Calculated properties

Calculations on triclinic Fe2Ti3WP6O24 in P1 with r2SCAN+U yield a magnetisation of 0.10 T.

Calculations on rhombohedral actinium niobium chloride (AcNb6Cl18) in R-3 with r2SCAN+rVV10 yield a magnetisation of 0.018 T.

Calculations on orthorhombic Y3GaSn2 intermetallic in Pnma with DFT-r2SCAN yield a magnetisation of 0.026 T and a spin polarisation at Fermi level of 9 %.

Calculations on Cs2Na(CO3)2 in R-3m with DFT-r2SCAN yield a magnetisation of 0.065 T and a spin polarisation at Fermi level of -100 %.